Simulation summary

1. In9Rb2Cs (I-4m2, no. 119): PBEsol ρ_calc 5.376 g/cm^3, avg. NN distance rNN 3.139 Å, unit-cell edge length a 7.030 Å, c-axis length 16.72 Å, mean Cs–neighbor distance (16 nearest neighbors) 4.108 Å, mean Rb–neighbor distance (16 nearest neighbors) 4.147 Å
2. Pb5STe3Se (Imm2, no. 44): HSE06 calculated band gap Eg 0.8 eV
3. RuMo4Ti3N8 (Cm, no. 8): r²SCAN+D3(BJ)+SOC density of states within about 0.4 eV of the Fermi energy 0.342 states/eV per atom
4. YAgS2 (P2/m), (100) surface, 13.0 Å film: HSE06 specific surface energy 0.3 J m⁻²
5. FeRbSe2 (C2/c, no. 15), P_Se center, 1/16 substitution: SCAN0 (remark: doubtful: the run may have ended in a false, metastable or unconverged electronic or spin state) calculated width of the largest electronic gap close to EF 1.569 eV, calculated HOMO-LUMO energy gap ΔEHL 0.000 eV
6. CuAu5 (Cmmm, no. 65): HSE06 density of states within about 0.2 eV of the Fermi energy 0.214 states/eV per atom
7. GaPd2La (R-3m, no. 166), (11-20) slab, film thickness 4.4 Å: TM work function φ 3.8 eV
8. TlCsTe (P3m1, no. 156), (11-20) slab, film thickness 14.9 Å: PET-MAD-S 1.6 (machine-learned potential) specific surface energy 0.1 J m⁻²
9. ScGaO3 (R-3): r2SCAN E_form -2.9 eV atom⁻¹
10. rutile WO2, S_O center, 12.5% S doping: r2SCAN average of the 3 shortest interatomic distances from the doping site 2.291 Å, ΔV_atom/V_atom 8.518 %
11. Au8Pd, slab cut parallel to the (110) plane, t_film ≈ 12 Å, surface ∥ parent {100}_cubic, outermost Au → Li: HSE06 work function φ 2.8 eV
12. MoGeO4 (I41md, no. 109): r2SCAN unit-cell edge length a 6.394 Å, c-axis length 6.098 Å, ρ_calc 6.195 g/cm^3, avg. NN distance rNN 1.909 Å, shortest nearest-neighbor distance 1.896 Å
13. In4Pd5Hf (P4/mmm, no. 123): PBEsol density of states within about 0.2 eV of the Fermi energy 0.361 states/eV per atom, polycrystalline shear modulus in the Voigt-Reuss-Hill approximation 35.99 GPa, isotropic Young's modulus in the Voigt–Reuss–Hill (VRH) scheme 99.16 GPa, stiffness matrix element C11 161.8 GPa, stiffness matrix element C12 130.6 GPa, stiffness matrix element C13 117.1 GPa
14. Ca2SCl2 (R-3m): HSE06+D3 calculated band gap Eg 4.9 eV
15. Al4CoRu3 (I4/mmm, no. 139), (1 0 0) slab, film thickness 4.2 Å: vdW-DF-cx work function φ 4.6 eV
16. SnIrSc (P-62m, no. 189), (10-10) slab, film thickness 19.5 Å: PBEsol specific surface energy 1.7 J m⁻²
17. Co4Rh3 (R3m, no. 160), Ru_Co center (site 3 of 4), 6.25% Ru doping: r2SCAN density of states within about 0.4 eV of the Fermi energy 1.034 states/eV per atom, spin polarisation in the vicinity of the Fermi level -36.91 %, cell spin magnetic moment 38.59 μ_B, largest on-site spin moment 2.179 μ_B
18. Nb2ScSi2 (P4/mbm, no. 127), (1 0 0) slab, film thickness 10.3 Å: HISS calculated band gap Eg 0.0 eV
19. Zn12CuAg3 (P4/mmm, no. 123): MVS density of states within about 0.4 eV of the Fermi energy 0.247 states/eV per atom
20. In2IrLa (Cmcm, no. 63), (0 1 0) slab, film thickness 15.3 Å: PBEsol work function φ 3.2 eV
21. AuSrSbTe3 (P21/m, no. 11): PBEsol calculated band gap Eg 0.3 eV
22. CrCuS2 (R3m, no. 160), (11-20) slab, film thickness 6.9 Å: AM05 largest on-site spin moment 3.086 μ_B
23. Mn2Fe3Co2 (C2/m), (110) surface, 11.4 Å film: HSE06 calculated band gap Eg 0.0 eV
24. inverse spinel Mg2TiO4 (Imma), N substituting for O (next to 3 Mg and 1 Ti), 1 in 16: PBEsol cell spin magnetic moment 1 μ_B, largest on-site spin moment 0.552 μ_B